DFT results

mückeite (BiCuNiS₃) by DFT-r2SCAN -> B/G 2.45, longitudinal speed of sound 3.90 km/s, shear-wave speed c_s 2.01 km/s, average sound velocity 2.25 km/s, T_D 250 K, κ_L,min 0.62 W m⁻¹ K⁻¹
LaTiS₃ [Pnma] by DFT-HSE06 -> size of the largest magnetic moment inside any titanium atomic sphere 0.74 μB
Li₂SbBr₆ [Pnnm] by r²SCAN+rVV10 -> mean Bader charge on lithium atoms 0.91 e, mean Bader charge on antimony atoms 1.58 e, mean Bader charge on bromine atoms -0.57 e
Sc3Rh7As4 [C2/m] by DFT-r2SCAN -> ε″ (interband, 0.5 eV) 48, ε″ (interband, 0.75 eV) 33, ε″ (interband, 1 eV) 32, ε″ (interband, 1.25 eV) 25, ε″ (interband, 1.5 eV) 24, ε″ (interband, 2 eV) 24
Zr₄Ti₂Zn₃C₃ [C2/c] by DFT-r2SCAN -> closest Ti–C contact distance 2.12 Å, closest Zr–C contact distance 2.30 Å, Zn–Zn nearest-neighbor distance 2.57 Å
Zr₃Ru₄Sn [R3̄m] by DFT-r2SCAN -> electron DOS mass m_de 0.90 m0, N_C (300 K) 2.1e+19 cm⁻³, energy of the next conduction band above the lowest one 0.03 eV, effective mass of holes 0.21 m0, hole DOS effective mass 0.64 m0, effective density of states for holes at room temperature 1.3e+19 cm⁻³
K2PdP2 [Cmcm] by r²SCAN+rVV10 -> modulus of rigidity (G) 14.8 GPa, E-modulus 37.8 GPa, Poisson's ratio 0.27, calculated density 3.19 g/cm^3, bulk modulus B 27.7 GPa, A_U 1.2; vs lab value: density = 3.142 g/cm³ (K2PdAs2 type, X-ray)
SrPtSeO6 [P312] by DFT-r2SCAN -> atomic volume 13 Å3/atom